Computed values

Calculations on Ga3 Ru4 Sc2 (space group C2/m, no. 12) with r2SCAN yield a nearest neighbours (Ga–Ga) of 2.46 Å, a nearest neighbours (Ru–Ru) of 2.46 Å, a nearest neighbours (Ru–Ga) of 2.48 Å and a nearest neighbours (Sc–Ru) of 2.63 Å.

Calculations on Gd3 O24 Y13 (space group P1, no. 1) with r²SCAN shifted to the HSE06 gap yield an onset of direct absorption at 1 per μm of 5.62 eV, a computed onset above band gap of 0.09 eV, an onset of direct absorption at 10 per μm of 6.37 eV, a direct absorption at 589 nm of 0.00 per μm and an efficiency of an ideal solar cell 0.5 μm thick by direct absorption of 0.0 %.